Calculated properties

At the B3LYP-D4/C-PCM with no outer waters level, aqueous [Cd(SO4)(OH)(H2O)3]⁻ (distorted trigonal bipyramidal, singlet, ligand bound by 1 sulfuryl O; ligand, in any protonation state: sulfate) shows a bond length from Cd to the ligand's sulfuryl O of 2.329 Å, a bond length from Cd to hydroxide of 2.120 Å, a shortest bond length from Cd to water of 2.325 Å and a longest bond length from Cd to water of 2.418 Å.